AuAl2 in Fm-3m, #225, dissolved V, rich limits set by the pure elements or spontaneous vacancies, ignoring other compounds by r²SCAN (remark: this method missed its lab check) → equilibrium Ea for Al-vacancy-assisted diffusion from the ground-state site, Au-rich 2.01 eV, activation energy for Al-vacancy-mediated diffusion at equilibrium under Al-rich conditions, referenced to the most stable site 2.74 eV
polar orthorhombic (Pca21) HfO2 with Nd on 6.25% of the cation sites and compensating vacancies on 1.56% of the O sites, (111) film at +2% biaxial strain, one quasi-random Hf30Nd2O63 cell, uniform polarization reversal with oxygen crossing the cation planes, through Pbcm by HSE06 on r2SCAN+rVV10 geometries (remark: 4f levels left out) → calculated bandgap (at the transition state) 5.02 eV
V in Im-3m, #229, F_i migration, under 1 bar of F2, as if the solution stayed dilute and no compound formed by r2SCAN + harmonic transition-state theory (remark: not checked against measurements; run without spin, though r2SCAN would give the crystal moments; beyond the dilute limit, so only a formal value) → log10 P (permeability in atoms/m/s, T = 100 °C) 42.2, log10 P (permeability in atoms/m/s, T = 400 °C) 31.3, log10 P (permeability in atoms/m/s, T = 800 °C) 26.4
Al(CH3)3 on CH3-precovered Rh(211) (7.5 CH3/nm²), 1.07 nm² cell by RPBE//rev-vdW-DF2 (remark: the same calculation in rev-vdW-DF2 missed its lab check on clean surfaces; an adsorbed state may be short-lived; it may split as it lands) → Ead (negative = bound) 0.23 eV
amorphous indium gallium zinc oxide with an atomic ratio of In:Ga:Zn = 2:1:2, O atom (bonded to 2 In, 1 Ga and 1 Zn; 2.52 Å from the defect) at interstitial H (charge -1; as H on metal; nearest metals Ga at 1.7 Å, In at 1.8 Å, Zn at 3.0 Å, In at 3.0 Å and Zn at 3.1 Å) by HSE06 on r2SCAN geometries (remark: such values missed their lab check; a learned potential made the glass; usually not the lowest form at this charge; includes a lasting rearrangement of the glass) → C_Q (e²qQ/h) of ¹⁷O 1.96 MHz
indium gallium oxide (amorphous, 1 In per 5 Ga), Ga atom (with a share of the trapped electrons; neighbours O at 1.84, 1.88 and 1.91 Å; nearest metal In at 2.62 Å; 2.62 Å from the defect) at an O vacancy holding one H (charge -1; as H on metal; the missing O was bonded to 3 Ga; nearest metals Ga at 1.8 Å, Ga at 1.8 Å, Ga at 2.6 Å, Ga at 3.4 Å and Ga at 3.5 Å) by r²SCAN (remark: not checked against measurements; a learned potential made the glass; metals trap two of the electrons, and in HSE06 such forms are almost never as stable as charge +1; includes a lasting rearrangement of the glass; without the cell's charged background, about 0.2 eV higher per unit of positive charge; with the core hole its sign may differ) → initial-state Ga 1s core-level shift (CLS) from the mean Ga binding energy in the defect-free film 0.16 eV, initial-state ΔBE(Ga 1s) vs. the same atom without the defect 0.06 eV
ordered ZnSe0.25S0.75 in P-43m, #215, B replacing Se, an ordered alloy by HSE → shortest B–Zn bond length, q = -1 2.10 angstrom, distance of the B atom from the lattice site, charge -1 0.00 angstrom, shortest B–Zn bond length, q = -2 2.03 angstrom, distance of the B atom from the lattice site, charge -2 0.01 angstrom
alpha-Al2O3 in R-3c, Cl on O's site next to F on O's site, charge +1, spin 1/2, about C1 symmetry, nucleus: Al with 5 O at 1.80 to 2.20 Å, with the most spin by PBEsol on HSE06 geometries (remark: this charge is never the stable one) → ²⁷Al nuclear quadrupole coupling constant (NQCC) -4.48 MHz, Voronoi spin population of the atom 0.213 electrons
reaction NiCl2(g) + 3 SiH2I2(g) → NiSi(s) + 1/2 SiCl4(g) + 3/2 SiI4(g) + 3 H2(g) by ωB97M-V with measured sublimation enthalpies and rev-vdW-DF2's formation energy of the solid (remark: this method missed its lab check) → ΔrH(298 K) -3.93 eV
Sn-doped GaAs (F-43m, 6.25% of As sites substituted, 1.4×10²¹ cm⁻³), periodic array of neutral dopants, at the undoped r2SCAN lattice, no spin-orbit coupling by r²SCAN (remark: not checked against measurements) → scattering potential of the dopant for valence band holes (product of cell volume and r.m.s. matrix element, wave vector change 0.78 Å⁻¹, 0.29 eV from the band edge) 170 eV Å³
atomic Cl on IrSi(011), Si termination, axis convention b < a < c, precovered by 5.1 F per nm², 1.57 nm² cell by r2SCAN+rVV10//rev-vdW-DF2 (remark: the same calculation in rev-vdW-DF2 missed its lab check on clean surfaces) → Ead (negative = bound) -2.86 eV, adsorption energy relative to that on the clean surface (positive = destabilized) 0.94 eV
zincite (ZnO), Pb replacing Zn, charge +1, spin 1/2, about C3v symmetry, nucleus: Zn with 4 O at 1.97 to 1.98 Å, 5.24 Å from the atom with the most spin by HSE (remark: the isotropic part lacks core polarization) → isotropic hyperfine coupling constant of ⁶⁷Zn -0.82 MHz, ⁶⁷Zn anisotropic hyperfine constant b (A∥ = a + 2b) 0.07 MHz
regular As-As bond with added O near the interface of Al2O3 on As-terminated In0.5Ga0.5As(001), 1.2 Å into the In0.5Ga0.5As from interface 1, the upper As-terminated (001) face of In0.5Ga0.5As against Al2O3 by r²SCAN (remark: one site in one model; shallow levels aren't counted; the passivant doesn't stay bonded at the defect; the defect moves or rebonds away from this site) → q (E_VBM ≤ EF ≤ E_CBM, In0.5Ga0.5As) -2 e
the aqueous cleavage of the Ge-O bond of Ge(GeH3)3-OGeH3 (a cluster model of germanium's native oxide) by acid hydrolysis with H3O⁺, 3 further explicit waters, etchant at 1 mol/L, associative path by ωB97M-V/C-PCM//B3LYP-D4 (remark: this method missed its lab check; the change with temperature is unreliable; rough, as its top isn't a saddle) → log10(k_Eyring/s⁻¹) per bond at 80 °C with 1 mol/L etchant 3.9, log10(k_Eyring/s⁻¹) per bond at 160 °C with 1 mol/L etchant 3.9
α-quartz SiO2 in P3221, Al on Si's site next to interstitial Na, charge +1, spin 1/2, about C1 symmetry, nucleus: Na with 6 O at 2.18 to 2.55 Å, part of the defect, 3.45 Å from the atom with the most spin by HSE (remark: HSE06, which gave the structure, may spread the hole too far; the isotropic part lacks core polarization) → ²³Na Fermi contact term -0.01 MHz, ²³Na axial hyperfine parameter b (with A∥ = a + 2b) 0.36 MHz
wurtzite GaN, vacant Ga site neighboring a F interstitial, net spin 1 μB at charge +1 and 2 μB at charge 0 by r²SCAN (remark: the spin is unsure; may be a broken-symmetry spin state; the same atoms are lower as another defect; such barriers missed their lab check, and real ones can be far lower) → classical electron-capture energy barrier from the crossing of the configuration-coordinate curves, initial charge +1 2.09 eV, electron capture barrier from Marcus theory (initial charge state +1) 1.74 eV, classical activation energy for hole capture at charge 0, from the CC diagram 0.02 eV, ΔEb for h⁺ capture (Marcus), initial charge state 0 0.02 eV